| compound | space group | case | theory | remark | result |
|---|---|---|---|---|---|
| β-N4Si3 | - | C incorporated on the N sublattice, N site, CN = 3 (Si), d_avg = 1.74 Å, M = 1 μB (q = 0), 0 μB (q = -1), metastable at q = 0 | HSE06 | - | ΔQ (0/-1) 0.91 amu^½ Å; ΔR_max between charge states 0 and -1 0.07 angstrom |
| polar orthorhombic (Pca2_1) Hf0.5Zr0.5O2, Gd on 3.12% of cation sites, Ga on 3.12% of cation sites, compensating O vacancies on 1.56% of O sites | - | no applied stress, one quasirandom Hf15Zr15GdGaO63 supercell, lowest-energy route found for polarity inversion of 32 f.u., path unconstrained | r2SCAN+rVV10 | not checked against measurements | ferroelectric switching energy barrier 32.4 meV per formula unit |
| Si | - | F–C complex (F_i–C_i), charge -1, Cs symmetry, local vibrational mode: the highest of 3 found about its light atoms | PBEsol at r2SCAN's lattice | further local modes may be missing | vibrational wavenumber in the harmonic approximation using a cell with 64 sites and a single k point 959 cm-1 |
| Ru(cymene)(chd) adsorbed on Ru(10-15) | - | chd: 1,3-cyclohexadiene, cymene: p-cymene | rev-vdW-DF2 | - | shortest bond from adsorbate Ru to surface Ru 2.51 angstrom; shortest C–Ru bond length between adsorbate and surface 2.12 angstrom; max. C-C bond length (adsorbate) 1.54 angstrom; maximum Ru-C bond length within the adsorbate 2.37 angstrom |
| amorphous InGaZnO4 generated with a cooling rate of 270 K/ps | - | O atom (bonded to 3 In; 2.88 Å from the defect) at an O vacancy holding one H (charge -1; as H on metal; the missing O was bonded to 1 In, 1 Ga and 2 Zn; nearest metals Ga at 1.9 Å, Zn at 2.4 Å, Zn at 2.5 Å, In at 2.9 Å and Ga at 3.4 Å) | LAK on r2SCAN geometries | such values missed their lab check; a learned potential made the glass; it may ionize in a larger cell; metals trap two of the electrons, and in HSE06 such forms are almost never as stable as charge +1 | ¹⁷O quadrupolar coupling constant C_Q 4.08 MHz |
| methyl-terminated amorphous SiO2 with residual OH (2.8 Si-CH3 and 1.4 OH per nm²), a model of SiOCH | - | reaction O-H* + Ru(acac)2(CO)2 → O-Ru(acac)(CO)2* + Hacac (Ru(acac)2(CO)2 = bis(acetylacetonato)dicarbonylruthenium) at a full inhibitor layer of (dimethylamino)trimethylsilane (bound by SiMe3(NMe2) + H* → SiC3H9* + C2H7N; 0.7 per nm²), 1.45 nm² supercell | r2SCAN+rVV10 | not checked against measurements; one patch of a glass that a learned potential made; the slab may have a lower form | energy of the adsorbed products relative to the separated reactants 0.29 eV; reaction energy from the separated reactants to the separated products 1.57 eV |
| (P + N)-doped rutile TiO2 (8-f.u. cell, 2 Ti replaced with P, 2 O replaced with N) | - | stress-free C2 phase, most stable arrangement tested, ideal rutile frame with a ≤ b, single-domain state at fixed strain and 0 K | PBEsol | the same calculation in r2SCAN+rVV10 missed its lab check; the rutile cell is partly reconstructed; undoped rutile TiO2 comes out much too soft | dielectric constant along c between fields of ±1 MV/cm 47.0; induced polarization along c at 1 MV/cm 4.07 μC cm⁻²; volumetric capacitive energy density at 1 MV cm⁻¹ along c 2.03 J/cm³ |
| bare monoclinic HfO2(001) | - | ordered monolayer of the carboxylic acid C19H38O2 (R-COOH → RCOO* + H*, R = octadecyl, H* on a surface anion), 3.79 molecules per nm², 1 per cell | BEEF-vdW on rev-vdW-DF2 geometries | this kind of calculation missed its lab check; such changes were mostly too negative; includes a rearrangement of the surface | ΔΦ (vacuum level shift, no band bending) -1.73 eV |
| layered h-AlN (constrained flat) with 8.33% In on the cation sublattice and the dopants restricted to every other c-plane | - | Al44In4N48 supercell, cell shape and volume relaxed to zero stress | r2SCAN+rVV10 | not checked against measurements | cell parameter a 3.324 angstrom; c-axis lattice constant 4.235 angstrom |
| scandium-doped wurtzite GaN (50% of cation sites) | - | (0001) thin film under +1% biaxial strain, one quasirandom Ga24Sc24N48 supercell | LDA | the same calculation in r2SCAN+rVV10 missed its lab check | electronic dielectric constant in the basal plane 6.45; electronic dielectric constant along [0001] 6.78 |
| neutral Pd atom interacting with a neutral Ag atom in vacuum | - | lowest-energy spin-unrestricted solution found | scalar-relativistic r2SCAN | - | excess of α over β electrons at an interatomic distance of 0.35 Å 3; excess of α over β electrons at an interatomic distance of 0.4 Å 5; excess of α over β electrons at an interatomic distance of 0.45 Å 5; excess of α over β electrons at an interatomic distance of 0.5 Å 5; excess of α over β electrons at an interatomic distance of 0.6 Å 1; excess of α over β electrons at an interatomic distance of 0.7 Å 1 |
| AlNi3 | #221 | Cl at an interstitial site, another low site, Cl next to 6 Ni, host Ni displaced off the lattice sites, 1.21 Å from the nearest ideal Ni site | r2SCAN+rVV10 on rescaled r2SCAN geometries | not checked against measurements; run without spin, though r2SCAN would give the crystal moments; the small cell strains the interstitial, raising its energy | energy above the r2SCAN ground-state configuration (Cl coordinated by 6 Ni, ZPE not included) 0.00 eV |
| SiC | F-43m | S on Si's site at the extrinsic stacking fault on (111), charge 0 | PBEsol on r2SCAN geometries | not checked against measurements; a lower structure may be missing | E_seg at the site nearest the fault plane, negative for binding 0.133 eV; E_seg at the most stable site near the fault, negative for binding 0.106 eV |
| α-Al2O3 | R-3c | N on O's site next to a vacancy of Al, charge -3, spin 1/2, about C1 symmetry, nucleus: O with 4 Al at 1.83 to 1.97 Å, 2.67 Å from the atom with the most spin | r2SCAN on HSE06 geometries | - | nuclear quadrupole coupling constant of ¹⁷O 2.08 MHz; site spin magnetisation (Voronoi-cell integration) 0.018 electrons |
| the Σ29 (730)[001] symmetric tilt grain boundary in bcc Mo | - | - | r2SCAN | this method missed its lab check | GB energy 2.242 J/m2; V_exc per unit area 0.25 angstrom |
| Ca/Zr co-substituted AlN in the layered hexagonal phase, kept flat, with cation-site fractions of 25% and 25%, respectively | - | no applied stress, one SQS realization with cell contents Al24Ca12Zr12N48 | r2SCAN+rVV10 | the same calculation in HSE06 missed its lab check | calculated band gap (counting any defect levels) 1.13 eV |